Relaxed structures from a DFT study of Rh at the coincidence interface of Cu(111) with Ru(0001)

They can include metastable forms and reference structures, such as a clean host or a free molecule. Learned potentials proposed many of the starting structures, and made any amorphous part.

A periodic cell (Cu90RhRu48), relaxed in r2SCAN with the first 25 atoms held:
139
Lattice="8.8487 2.1895 0 -6.3205 6.5684 0 0 0 23.3596" pbc="T T T"
Ru 1.865 1.82 19.224
Ru -0.64 2.51 19.224
Ru 6.286 2.876 19.211
Ru 3.736 3.631 19.201
Ru 1.248 4.398 19.211
Ru -1.245 5.075 19.206
Ru 5.706 5.415 19.201
Ru -3.764 5.81 19.211
Ru 3.176 6.228 19.201
Ru -6.305 6.564 19.224
Ru 0.625 6.946 19.206
Ru -1.931 7.631 19.206
Cu 0.414 1.442 21.442
Cu 3.009 1.428 21.478
Cu 5.542 1.465 21.459
Cu 1.751 3.516 21.503
Cu -0.872 3.696 21.478
Cu 6.797 3.752 21.503
Cu 0.398 5.747 21.459
Cu -4.779 5.815 21.503
Cu -2.171 5.871 21.459
Cu 1.633 7.959 21.478
Cu 4.341 3.645 21.597
Cu -3.459 3.742 21.597
Cu 2.886 5.696 21.597
Cu 1.679 0.749 0.174
Cu -2.123 2.935 0.22
Cu 0.39 2.909 0.176
Cu 2.96 2.915 0.221
Cu 5.521 2.906 0.234
Cu 8.014 2.902 0.176
Cu -0.881 5.114 0.19
Cu 1.64 5.067 0.234
Cu -3.399 5.155 0.23
Cu -2.096 7.316 0.19
Cu 0.418 7.267 0.191
Cu 2.926 7.28 0.221
Cu 4.205 5.106 0.278
Cu -0.857 2.188 2.26
Cu 1.668 2.206 2.256
Cu 4.213 2.205 2.272
Cu 6.753 2.183 2.268
Cu -2.127 4.393 2.271
Cu 0.39 4.378 2.268
Cu 2.931 4.385 2.292
Cu 5.475 4.382 2.292
Cu -5.897 6.58 2.259
Cu -3.377 6.601 2.264
Cu -0.852 6.577 2.257
Cu 1.676 6.567 2.273
Cu 4.204 6.585 2.293
Cu 0.414 1.483 4.328
Cu 2.937 1.492 4.324
Cu 5.473 1.477 4.32
Cu -3.38 3.666 4.342
Cu -0.862 3.662 4.329
Cu 1.665 3.671 4.335
Cu 4.203 3.671 4.342
Cu 6.737 3.657 4.335
Cu -4.635 5.869 4.333
Cu -2.117 5.861 4.321
Cu 0.409 5.856 4.322
Cu 2.941 5.861 4.344
Cu 1.692 8.046 4.327
Cu 1.683 0.774 6.4
Cu -2.12 2.927 6.397
Cu 5.463 2.94 6.39
Cu 8.01 2.947 6.394
Cu 0.399 2.956 6.399
Cu 2.924 2.964 6.393
Cu -3.371 5.135 6.392
Cu -0.855 5.137 6.38
Cu 1.675 5.15 6.394
Cu 4.205 5.138 6.408
Cu -2.12 7.334 6.371
Cu 0.426 7.334 6.372
Cu 2.966 7.339 6.397
Cu 4.149 2.24 8.424
Cu 6.734 2.242 8.436
Cu -2.104 4.364 8.43
Cu -3.377 6.595 8.44
Cu -0.838 6.632 8.392
Cu 1.723 6.649 8.437
Cu -0.852 2.213 8.48
Cu 1.646 2.259 8.471
Cu 2.93 4.445 8.476
Cu 5.447 4.385 8.473
Cu 0.418 4.451 8.451
Cu -5.885 6.621 8.477
Cu 4.234 6.594 8.472
Cu 5.365 1.582 10.421
Cu 2.844 1.439 10.496
Cu -0.708 3.684 10.524
Cu -4.66 5.815 10.535
Rh -2.036 5.825 10.529
Cu 0.492 6.034 10.453
Cu 1.622 8.191 10.533
Cu 0.407 1.5 10.585
Cu -3.339 3.624 10.559
Cu 1.705 3.749 10.553
Cu 4.121 3.687 10.569
Cu 6.688 3.724 10.553
Cu 2.955 5.941 10.575
Ru 3.409 2.177 12.825
Ru 0.832 2.87 12.81
Ru 7.818 3.238 12.807
Ru -1.716 3.621 12.824
Ru 5.295 3.992 12.822
Ru 2.74 4.687 12.825
Ru 0.185 5.393 12.83
Ru 4.613 6.566 12.825
Ru -4.843 6.928 12.814
Ru 2.113 7.236 12.817
Ru -0.388 7.983 12.831
Ru -2.334 6.192 12.905
Ru 1.896 1.803 14.941
Ru -0.635 2.524 14.935
Ru 6.32 2.893 14.93
Ru 1.266 4.345 14.938
Ru -1.271 5.074 14.939
Ru 5.678 5.44 14.948
Ru 0.639 6.896 14.92
Ru -1.895 7.647 14.94
Ru 2.529 8.724 14.935
Ru 3.793 3.629 14.95
Ru -3.802 5.81 14.958
Ru 3.162 6.171 14.954
Ru 3.364 2.166 17.102
Ru 0.836 2.9 17.099
Ru 7.788 3.255 17.095
Ru -1.688 3.62 17.099
Ru 5.259 3.981 17.112
Ru 2.729 4.728 17.115
Ru 0.204 5.455 17.079
Ru -2.314 6.182 17.085
Ru 4.639 6.542 17.119
Ru -4.846 6.913 17.101
Ru 2.102 7.277 17.096
Ru -0.424 7.998 17.079

A periodic cell (Cu90RhRu48), relaxed in r2SCAN with the first 25 atoms held:
139
Lattice="8.8487 2.1895 0 -6.3205 6.5684 0 0 0 23.3596" pbc="T T T"
Ru 1.865 1.82 19.224
Ru -0.64 2.51 19.224
Ru 6.286 2.876 19.211
Ru 3.736 3.631 19.201
Ru 1.248 4.398 19.211
Ru -1.245 5.075 19.206
Ru 5.706 5.415 19.201
Ru -3.764 5.81 19.211
Ru 3.176 6.228 19.201
Ru -6.305 6.564 19.224
Ru 0.625 6.946 19.206
Ru -1.931 7.631 19.206
Cu 0.414 1.442 21.442
Cu 3.009 1.428 21.478
Cu 5.542 1.465 21.459
Cu 1.751 3.516 21.503
Cu -0.872 3.696 21.478
Cu 6.797 3.752 21.503
Cu 0.398 5.747 21.459
Cu -4.779 5.815 21.503
Cu -2.171 5.871 21.459
Cu 1.633 7.959 21.478
Cu 4.341 3.645 21.597
Cu -3.459 3.742 21.597
Cu 2.886 5.696 21.597
Cu 1.682 0.737 0.174
Cu -2.121 2.924 0.219
Cu 0.393 2.898 0.176
Cu 2.963 2.901 0.22
Cu 5.524 2.896 0.232
Cu 8.017 2.89 0.174
Cu -3.395 5.143 0.233
Cu -0.878 5.103 0.19
Cu 1.643 5.054 0.232
Cu -2.092 7.303 0.189
Cu 0.42 7.255 0.19
Cu 2.93 7.267 0.219
Cu 4.206 5.094 0.278
Cu -0.851 2.166 2.256
Cu 1.673 2.184 2.255
Cu 4.221 2.182 2.27
Cu 6.757 2.162 2.263
Cu -2.12 4.369 2.274
Cu 0.394 4.357 2.268
Cu 2.935 4.359 2.291
Cu 5.478 4.361 2.291
Cu 1.682 6.544 2.27
Cu -5.892 6.558 2.255
Cu -3.371 6.579 2.263
Cu -0.848 6.554 2.258
Cu 4.211 6.563 2.29
Cu 0.421 1.449 4.324
Cu 5.484 1.447 4.32
Cu 2.948 1.46 4.322
Cu -3.373 3.635 4.343
Cu -0.851 3.626 4.332
Cu 1.671 3.636 4.335
Cu 4.21 3.637 4.339
Cu 6.744 3.628 4.332
Cu -4.627 5.835 4.328
Cu -2.109 5.829 4.322
Cu 0.418 5.825 4.323
Cu 2.95 5.824 4.338
Cu 1.697 8.014 4.321
Cu 1.706 0.736 6.383
Cu -2.112 2.893 6.399
Cu 0.411 2.903 6.405
Cu 2.937 2.922 6.393
Cu 5.472 2.904 6.389
Cu 8.004 2.91 6.387
Cu -3.363 5.096 6.393
Cu -0.843 5.089 6.376
Cu 1.681 5.097 6.39
Cu 4.214 5.094 6.406
Cu -2.1 7.294 6.369
Cu 0.436 7.291 6.372
Cu 2.969 7.279 6.378
Cu 4.17 2.194 8.433
Cu -2.085 4.326 8.439
Cu -3.326 6.542 8.444
Cu -0.834 6.559 8.392
Cu 1.706 6.566 8.434
Cu -0.855 2.185 8.495
Cu 1.685 2.222 8.489
Cu 6.709 2.183 8.453
Cu 5.461 4.349 8.481
Cu 0.434 4.387 8.451
Cu 2.948 4.395 8.479
Cu 4.259 6.528 8.483
Rh -5.87 6.56 8.494
Cu 5.334 1.443 10.439
Cu -2.017 5.729 10.438
Cu 0.478 5.952 10.445
Cu 2.877 1.337 10.522
Cu -0.704 3.656 10.538
Cu 0.419 1.462 10.613
Cu -3.3 3.586 10.579
Cu 4.144 3.621 10.571
Cu 1.733 3.698 10.559
Cu 6.68 3.655 10.562
Cu -4.58 5.752 10.581
Cu 2.97 5.908 10.577
Cu 1.594 8.129 10.563
Ru 1.471 0.363 12.823
Ru 3.398 2.189 12.822
Ru 0.822 2.88 12.813
Ru 7.818 3.246 12.824
Ru -1.719 3.629 12.83
Ru 5.292 4.001 12.83
Ru 2.739 4.691 12.83
Ru 0.187 5.407 12.838
Ru -2.343 6.214 12.837
Ru 4.609 6.556 12.833
Ru 2.116 7.238 12.839
Ru -0.372 8.001 12.832
Ru 1.896 1.808 14.937
Ru -0.64 2.53 14.94
Ru 6.318 2.897 14.937
Ru 1.263 4.355 14.941
Ru -1.276 5.084 14.921
Ru -3.798 5.815 14.939
Ru 0.635 6.903 14.923
Ru -1.897 7.648 14.918
Ru 2.529 8.73 14.947
Ru 3.791 3.633 14.957
Ru 5.678 5.447 14.961
Ru 3.164 6.173 14.963
Ru 3.365 2.166 17.099
Ru 0.835 2.903 17.098
Ru 7.788 3.258 17.099
Ru -1.687 3.628 17.1
Ru 5.258 3.984 17.117
Ru 2.728 4.729 17.117
Ru 0.199 5.459 17.076
Ru -2.314 6.184 17.079
Ru 4.64 6.549 17.118
Ru -4.844 6.915 17.099
Ru 2.1 7.28 17.1
Ru -0.429 8 17.077

A periodic cell (Cu90RhRu48), relaxed in r2SCAN with the first 25 atoms held:
139
Lattice="8.8487 2.1895 0 -6.3205 6.5684 0 0 0 23.3596" pbc="T T T"
Ru 1.865 1.82 19.224
Ru -0.64 2.51 19.224
Ru 6.286 2.876 19.211
Ru 3.736 3.631 19.201
Ru 1.248 4.398 19.211
Ru -1.245 5.075 19.206
Ru 5.706 5.415 19.201
Ru -3.764 5.81 19.211
Ru 3.176 6.228 19.201
Ru -6.305 6.564 19.224
Ru 0.625 6.946 19.206
Ru -1.931 7.631 19.206
Cu 0.414 1.442 21.442
Cu 3.009 1.428 21.478
Cu 5.542 1.465 21.459
Cu 1.751 3.516 21.503
Cu -0.872 3.696 21.478
Cu 6.797 3.752 21.503
Cu 0.398 5.747 21.459
Cu -4.779 5.815 21.503
Cu -2.171 5.871 21.459
Cu 1.633 7.959 21.478
Cu 4.341 3.645 21.597
Cu -3.459 3.742 21.597
Cu 2.886 5.696 21.597
Cu 1.686 0.738 0.173
Cu -2.118 2.922 0.219
Cu 0.395 2.896 0.174
Cu 2.966 2.902 0.22
Cu 5.527 2.896 0.232
Cu 8.021 2.889 0.174
Cu -3.393 5.143 0.232
Cu -0.875 5.102 0.188
Cu 1.647 5.054 0.233
Cu -2.089 7.303 0.188
Cu 0.425 7.255 0.188
Cu 2.934 7.267 0.219
Cu 4.211 5.094 0.279
Cu -0.846 2.16 2.256
Cu 1.677 2.186 2.256
Cu 4.224 2.183 2.267
Cu 6.765 2.16 2.261
Cu -2.115 4.367 2.268
Cu 0.4 4.354 2.263
Cu 2.943 4.361 2.295
Cu 5.486 4.359 2.295
Cu 1.691 6.544 2.268
Cu -5.881 6.557 2.255
Cu -3.366 6.579 2.262
Cu -0.84 6.554 2.251
Cu 4.217 6.562 2.295
Cu 0.431 1.446 4.326
Cu 5.489 1.447 4.309
Cu 2.949 1.463 4.318
Cu -3.361 3.632 4.346
Cu -0.843 3.618 4.319
Cu 1.679 3.641 4.337
Cu 4.219 3.636 4.346
Cu 6.754 3.62 4.337
Cu -4.614 5.835 4.335
Cu -2.1 5.825 4.309
Cu 0.43 5.821 4.31
Cu 2.96 5.828 4.346
Cu 1.714 8.015 4.316
Cu -0.829 5.063 6.34
Cu -2.117 7.301 6.339
Cu 0.466 7.3 6.338
Cu 1.701 0.728 6.4
Cu -2.099 2.875 6.401
Cu 0.425 2.898 6.401
Cu 2.941 2.926 6.399
Cu 5.482 2.895 6.395
Cu 8.033 2.901 6.401
Cu -3.342 5.091 6.395
Cu 1.695 5.109 6.396
Cu 4.227 5.095 6.412
Cu 2.994 7.295 6.399
Cu 4.172 2.201 8.441
Cu 6.761 2.209 8.448
Cu -2.078 4.303 8.446
Cu -3.375 6.536 8.449
Rh -0.82 6.556 8.381
Cu 1.758 6.595 8.444
Cu -0.823 2.159 8.496
Cu 1.687 2.184 8.493
Cu 5.475 4.349 8.481
Cu 0.469 4.352 8.454
Cu 2.963 4.393 8.481
Cu 4.259 6.544 8.48
Cu -5.861 6.567 8.493
Cu 2.911 1.319 10.529
Cu 5.373 1.464 10.457
Cu -0.682 3.652 10.539
Cu -2.016 5.716 10.465
Cu 0.524 5.942 10.469
Cu 1.633 8.138 10.533
Cu 0.441 1.449 10.594
Cu -3.3 3.593 10.578
Cu 4.162 3.62 10.574
Cu 1.758 3.665 10.559
Cu 6.704 3.673 10.558
Cu -4.605 5.763 10.557
Cu 2.993 5.894 10.58
Ru 1.473 0.365 12.814
Ru 3.394 2.189 12.828
Ru 0.819 2.883 12.813
Ru 7.817 3.244 12.814
Ru -1.719 3.632 12.827
Ru 5.295 4.002 12.829
Ru 2.734 4.689 12.828
Ru 0.183 5.411 12.847
Ru -2.345 6.215 12.85
Ru 4.606 6.559 12.83
Ru 2.109 7.238 12.827
Ru -0.383 8.002 12.849
Ru 1.893 1.808 14.939
Ru -0.642 2.53 14.94
Ru 6.318 2.898 14.937
Ru 1.26 4.355 14.938
Ru -1.279 5.083 14.929
Ru -3.8 5.816 14.941
Ru 0.635 6.904 14.93
Ru -1.899 7.651 14.927
Ru 2.528 8.731 14.941
Ru 3.789 3.635 14.957
Ru 5.676 5.449 14.958
Ru 3.161 6.176 14.96
Ru 3.363 2.168 17.101
Ru 0.834 2.903 17.097
Ru 7.788 3.259 17.098
Ru -1.688 3.627 17.101
Ru 5.258 3.985 17.116
Ru 2.727 4.73 17.116
Ru 0.199 5.458 17.078
Ru -2.316 6.185 17.079
Ru 4.638 6.549 17.117
Ru -4.845 6.914 17.099
Ru 2.101 7.281 17.101
Ru -0.429 8.001 17.079

A slab (Cu90RhRu48), relaxed in r2SCAN with the first 25 atoms held:
139
Lattice="8.8487 2.1895 0 -6.3205 6.5684 0 0 0 34.05" pbc="T T F"
Ru 1.866 1.82 12.896
Ru -0.639 2.51 12.896
Ru 6.286 2.876 12.884
Ru 3.737 3.631 12.874
Ru 1.248 4.398 12.884
Ru -1.245 5.075 12.879
Ru 5.706 5.415 12.874
Ru -3.764 5.81 12.884
Ru 3.176 6.228 12.874
Ru -6.305 6.564 12.896
Ru 0.625 6.947 12.879
Ru -1.93 7.631 12.879
Cu 0.414 1.442 15.114
Cu 5.542 1.466 15.132
Cu 0.399 5.747 15.132
Cu -2.17 5.871 15.132
Cu 3.009 1.429 15.15
Cu 1.751 3.516 15.176
Cu -0.872 3.696 15.15
Cu 6.798 3.752 15.176
Cu -4.779 5.815 15.176
Cu 1.633 7.959 15.15
Cu 4.342 3.646 15.269
Cu -3.458 3.742 15.269
Cu 2.887 5.697 15.269
Ru 3.357 2.174 6.508
Ru 0.827 2.9 6.508
Ru 7.784 3.263 6.508
Ru -1.699 3.627 6.508
Ru 5.253 3.995 6.511
Ru 2.727 4.726 6.51
Ru 0.198 5.454 6.505
Ru -2.33 6.186 6.505
Ru 4.624 6.55 6.511
Ru -4.857 6.917 6.508
Ru 2.098 7.28 6.507
Ru -0.433 8.009 6.505
Ru 1.885 1.807 8.612
Ru -0.643 2.535 8.613
Ru 6.309 2.902 8.607
Ru 3.78 3.632 8.605
Ru 1.255 4.361 8.606
Ru -1.275 5.088 8.599
Ru 5.677 5.453 8.605
Ru -3.803 5.819 8.607
Ru 3.152 6.186 8.604
Ru 0.624 6.916 8.599
Ru -1.909 7.646 8.599
Ru 2.519 8.74 8.612
Ru 3.361 2.171 10.775
Ru 0.832 2.907 10.78
Ru 7.784 3.262 10.781
Ru -1.691 3.63 10.774
Ru 5.254 3.989 10.788
Ru 2.728 4.734 10.788
Ru 0.201 5.462 10.753
Ru -2.319 6.185 10.754
Ru 4.636 6.549 10.787
Ru -4.848 6.915 10.78
Ru 2.1 7.283 10.774
Ru -0.432 8.005 10.753
Cu 1.68 0.729 17.212
Cu 0.392 2.889 17.212
Cu 8.015 2.883 17.213
Cu -0.878 5.096 17.228
Cu 0.42 7.25 17.23
Cu -2.094 7.296 17.23
Cu -2.123 2.916 17.259
Cu 2.962 2.893 17.259
Cu 5.521 2.888 17.27
Cu 1.644 5.047 17.269
Cu -3.395 5.137 17.27
Cu 4.206 5.086 17.315
Cu 2.93 7.259 17.257
Cu -0.857 2.154 19.299
Cu 1.668 2.17 19.298
Cu 4.214 2.168 19.318
Cu 6.749 2.152 19.314
Cu 0.391 4.344 19.306
Cu 2.932 4.349 19.332
Cu 5.472 4.347 19.336
Cu -2.126 4.358 19.315
Cu -5.902 6.542 19.298
Cu -0.853 6.543 19.304
Cu 1.675 6.532 19.314
Cu -3.381 6.566 19.309
Cu 4.206 6.551 19.331
Cu 0.405 1.425 21.366
Cu 2.933 1.439 21.376
Cu 5.468 1.429 21.381
Cu -3.383 3.619 21.389
Cu -0.863 3.615 21.372
Cu 1.665 3.618 21.375
Cu 4.199 3.618 21.393
Cu 6.731 3.615 21.385
Cu -4.646 5.814 21.377
Cu -2.124 5.815 21.373
Cu 0.406 5.807 21.371
Cu 2.94 5.809 21.384
Cu 1.677 7.993 21.377
Cu 1.667 0.698 23.437
Cu -2.121 2.886 23.449
Cu 0.401 2.871 23.424
Cu 2.928 2.89 23.448
Cu 7.986 2.878 23.444
Cu -3.389 5.08 23.441
Cu -0.872 5.084 23.424
Cu 1.68 5.082 23.428
Cu -2.128 7.275 23.442
Cu 0.404 7.262 23.443
Cu 2.936 7.267 23.442
Cu 5.461 2.886 23.454
Cu 4.205 5.076 23.452
Cu -0.878 2.124 25.511
Cu 1.68 2.126 25.509
Cu 6.72 2.15 25.512
Cu 4.195 2.155 25.513
Cu -2.155 4.34 25.511
Rh 0.401 4.339 25.536
Cu 2.961 4.34 25.514
Cu 5.462 4.338 25.516
Cu -5.915 6.528 25.504
Cu -3.391 6.531 25.503
Cu 4.197 6.532 25.508
Cu -0.876 6.557 25.508
Cu 1.682 6.554 25.51
Cu -4.652 5.8 27.549
Cu 0.405 1.416 27.557
Cu 2.939 1.415 27.562
Cu 5.462 1.425 27.567
Cu -3.398 3.607 27.565
Cu -0.889 3.595 27.59
Cu 1.695 3.593 27.59
Cu 4.2 3.606 27.571
Cu 6.719 3.608 27.57
Cu -2.129 5.801 27.555
Cu 0.405 5.833 27.587
Cu 2.936 5.803 27.559
Cu 1.67 7.999 27.561

A slab (Cu90RhRu48), relaxed in r2SCAN with the first 25 atoms held:
139
Lattice="8.8487 2.1895 0 -6.3205 6.5684 0 0 0 34.05" pbc="T T F"
Ru 1.866 1.82 12.896
Ru -0.639 2.51 12.896
Ru 6.286 2.876 12.884
Ru 3.737 3.631 12.874
Ru 1.248 4.398 12.884
Ru -1.245 5.075 12.879
Ru 5.706 5.415 12.874
Ru -3.764 5.81 12.884
Ru 3.176 6.228 12.874
Ru -6.305 6.564 12.896
Ru 0.625 6.947 12.879
Ru -1.93 7.631 12.879
Cu 0.414 1.442 15.114
Cu 5.542 1.466 15.132
Cu 0.399 5.747 15.132
Cu -2.17 5.871 15.132
Cu 3.009 1.429 15.15
Cu 1.751 3.516 15.176
Cu -0.872 3.696 15.15
Cu 6.798 3.752 15.176
Cu -4.779 5.815 15.176
Cu 1.633 7.959 15.15
Cu 4.342 3.646 15.269
Cu -3.458 3.742 15.269
Cu 2.887 5.697 15.269
Ru 3.356 2.174 6.507
Ru 0.827 2.9 6.507
Ru 7.784 3.263 6.508
Ru -1.699 3.627 6.507
Ru 5.254 3.995 6.51
Ru 2.727 4.726 6.51
Ru 0.198 5.454 6.504
Ru -2.33 6.185 6.504
Ru 4.624 6.549 6.51
Ru -4.857 6.917 6.508
Ru 2.098 7.28 6.507
Ru -0.433 8.009 6.504
Ru 1.884 1.807 8.612
Ru -0.643 2.535 8.612
Ru 6.309 2.902 8.606
Ru 3.78 3.632 8.604
Ru 1.255 4.361 8.605
Ru -1.275 5.088 8.599
Ru 5.677 5.453 8.604
Ru -3.803 5.819 8.606
Ru 3.152 6.186 8.604
Ru 0.624 6.916 8.598
Ru -1.909 7.646 8.599
Ru 2.519 8.74 8.612
Ru 3.361 2.171 10.775
Ru 0.832 2.907 10.78
Ru 7.784 3.262 10.78
Ru -1.691 3.63 10.775
Ru 5.254 3.99 10.788
Ru 2.728 4.734 10.787
Ru 0.201 5.462 10.753
Ru -2.319 6.185 10.752
Ru 4.636 6.549 10.787
Ru -4.848 6.915 10.78
Ru 2.1 7.283 10.775
Ru -0.433 8.005 10.753
Cu 1.681 0.728 17.213
Cu 0.393 2.888 17.213
Cu 8.014 2.882 17.213
Cu -0.877 5.093 17.229
Cu 0.42 7.248 17.228
Cu -2.094 7.294 17.23
Cu -2.121 2.915 17.259
Cu 2.962 2.892 17.258
Cu 5.52 2.887 17.27
Cu 1.644 5.047 17.27
Cu -3.395 5.135 17.271
Cu 4.205 5.085 17.315
Cu 2.93 7.259 17.258
Cu 6.747 2.147 19.309
Cu -0.855 2.152 19.301
Cu 1.669 2.169 19.3
Cu 4.212 2.164 19.315
Cu 0.392 4.343 19.309
Cu 2.931 4.347 19.333
Cu 5.474 4.346 19.333
Cu -2.126 4.356 19.316
Cu -5.902 6.543 19.299
Cu -0.852 6.539 19.303
Cu 1.675 6.532 19.315
Cu 4.204 6.548 19.332
Cu -3.38 6.563 19.311
Cu 0.409 1.426 21.374
Cu 2.935 1.434 21.38
Cu 5.466 1.423 21.377
Cu -3.384 3.616 21.384
Cu -0.859 3.613 21.373
Cu 1.665 3.615 21.382
Cu 4.2 3.613 21.384
Cu 6.733 3.609 21.376
Cu -4.648 5.812 21.377
Cu -2.121 5.81 21.373
Cu 0.408 5.804 21.377
Cu 2.934 5.805 21.384
Cu 1.676 7.995 21.377
Cu 1.67 0.693 23.447
Cu -2.121 2.879 23.434
Cu 0.401 2.88 23.447
Cu 5.463 2.88 23.442
Cu 7.992 2.883 23.445
Cu -3.389 5.075 23.433
Cu -0.861 5.072 23.439
Cu 1.668 5.07 23.448
Cu 4.194 5.07 23.437
Cu -2.126 7.262 23.444
Cu 0.405 7.261 23.441
Cu 2.933 7.261 23.442
Cu 2.931 2.886 23.45
Cu -0.866 2.147 25.509
Cu 1.666 2.145 25.507
Cu 4.193 2.145 25.504
Cu 6.725 2.146 25.501
Cu -2.119 4.338 25.486
Cu 0.403 4.333 25.503
Cu 2.935 4.338 25.511
Cu 5.459 4.326 25.487
Cu -5.916 6.526 25.505
Cu -3.388 6.519 25.509
Cu -0.863 6.524 25.5
Cu 1.667 6.523 25.502
Cu 4.189 6.528 25.488
Cu 0.4 1.421 27.548
Cu 2.927 1.408 27.547
Cu 5.463 1.414 27.545
Cu 1.674 3.604 27.548
Cu 0.401 5.795 27.546
Cu 1.667 7.98 27.546
Rh -3.389 3.603 27.56
Cu -0.839 3.611 27.565
Cu 4.19 3.58 27.566
Cu 6.735 3.584 27.566
Cu -4.67 5.809 27.566
Cu -2.113 5.812 27.565
Cu 2.909 5.794 27.567

A slab (Cu91RhRu48), relaxed in r2SCAN with the first 25 atoms held:
140
Lattice="8.8487 2.1895 0 -6.3205 6.5684 0 0 0 34.05" pbc="T T F"
Ru 1.866 1.82 12.896
Ru -0.639 2.51 12.896
Ru 6.286 2.876 12.884
Ru 3.737 3.631 12.874
Ru 1.248 4.398 12.884
Ru -1.245 5.075 12.879
Ru 5.706 5.415 12.874
Ru -3.764 5.81 12.884
Ru 3.176 6.228 12.874
Ru -6.305 6.564 12.896
Ru 0.625 6.947 12.879
Ru -1.93 7.631 12.879
Cu 0.414 1.442 15.114
Cu 5.542 1.466 15.132
Cu 0.399 5.747 15.132
Cu -2.17 5.871 15.132
Cu 3.009 1.429 15.15
Cu 1.751 3.516 15.176
Cu -0.872 3.696 15.15
Cu 6.798 3.752 15.176
Cu -4.779 5.815 15.176
Cu 1.633 7.959 15.15
Cu 4.342 3.646 15.269
Cu -3.458 3.742 15.269
Cu 2.887 5.697 15.269
Rh 6.321 2.901 4.612
Ru -0.971 1.097 6.449
Ru -0.458 7.922 6.447
Ru 3.345 2.17 6.51
Ru 0.831 2.89 6.51
Ru -1.693 3.639 6.51
Ru 5.194 4.058 6.454
Ru 2.738 4.732 6.511
Ru 0.192 5.458 6.504
Ru -2.317 6.184 6.505
Ru 4.621 6.542 6.511
Ru -4.858 6.926 6.511
Ru 2.108 7.271 6.509
Ru 1.887 1.807 8.614
Ru -0.639 2.532 8.616
Ru 6.309 2.901 8.607
Ru 3.783 3.636 8.607
Ru 1.256 4.36 8.612
Ru -1.273 5.086 8.598
Ru 5.675 5.451 8.606
Ru -3.803 5.819 8.612
Ru 3.152 6.187 8.604
Ru 0.622 6.916 8.6
Ru -1.904 7.644 8.601
Ru 2.522 8.743 8.616
Ru 0.201 5.463 10.749
Ru -2.317 6.185 10.748
Ru -0.432 8.004 10.746
Ru 3.364 2.171 10.786
Ru 0.833 2.906 10.777
Ru 7.786 3.262 10.774
Ru -1.691 3.628 10.788
Ru 5.255 3.99 10.782
Ru 2.73 4.735 10.781
Ru 4.636 6.548 10.783
Ru -4.847 6.916 10.777
Ru 2.099 7.284 10.788
Cu 1.681 0.729 17.214
Cu 0.392 2.889 17.213
Cu 8.015 2.883 17.213
Cu -0.878 5.095 17.23
Cu 0.419 7.248 17.229
Cu -2.094 7.295 17.229
Cu -2.122 2.916 17.258
Cu 2.961 2.894 17.258
Cu 5.521 2.888 17.27
Cu 1.644 5.047 17.27
Cu -3.396 5.136 17.272
Cu 4.206 5.087 17.314
Cu 2.929 7.26 17.258
Cu 6.75 2.149 19.31
Cu -0.855 2.153 19.3
Cu 1.669 2.17 19.299
Cu 4.213 2.168 19.316
Cu 0.392 4.344 19.31
Cu 2.933 4.349 19.332
Cu 5.475 4.347 19.333
Cu -2.125 4.357 19.316
Cu -5.9 6.544 19.3
Cu -0.852 6.542 19.304
Cu 1.675 6.531 19.315
Cu 4.205 6.549 19.333
Cu -3.378 6.563 19.311
Cu 0.408 1.426 21.37
Cu 2.935 1.433 21.376
Cu 5.468 1.426 21.375
Cu -3.384 3.616 21.387
Cu -0.861 3.611 21.375
Cu 1.666 3.615 21.379
Cu 4.201 3.616 21.387
Cu 6.732 3.61 21.379
Cu -4.645 5.811 21.38
Cu -2.121 5.808 21.376
Cu 0.406 5.803 21.375
Cu 2.936 5.805 21.387
Cu 1.679 7.992 21.375
Cu 1.669 0.697 23.44
Cu -2.123 2.882 23.445
Cu 0.403 2.883 23.44
Cu 2.932 2.885 23.444
Cu 5.463 2.883 23.444
Cu 7.991 2.883 23.441
Cu -3.387 5.075 23.444
Cu -0.86 5.073 23.44
Cu 1.668 5.074 23.444
Cu 4.197 5.074 23.449
Cu -2.123 7.265 23.439
Cu 0.406 7.263 23.44
Cu 2.935 7.264 23.445
Cu -0.862 2.146 25.5
Cu 1.666 2.147 25.5
Cu 4.194 2.147 25.5
Cu 6.724 2.146 25.499
Cu -2.126 4.336 25.5
Cu 0.401 4.335 25.499
Cu 2.93 4.336 25.502
Cu 5.459 4.335 25.503
Cu -5.917 6.526 25.5
Cu -3.39 6.527 25.499
Cu -0.862 6.526 25.497
Cu 1.667 6.526 25.5
Cu 4.195 6.526 25.503
Cu 0.402 1.414 27.542
Cu 2.93 1.414 27.542
Cu 5.459 1.414 27.541
Cu -3.389 3.603 27.544
Cu -0.862 3.603 27.542
Cu 1.666 3.603 27.543
Cu 4.194 3.603 27.544
Cu 6.723 3.603 27.543
Cu -4.654 5.793 27.542
Cu -2.126 5.793 27.541
Cu 0.402 5.793 27.541
Cu 2.93 5.793 27.544
Cu 1.667 7.982 27.542
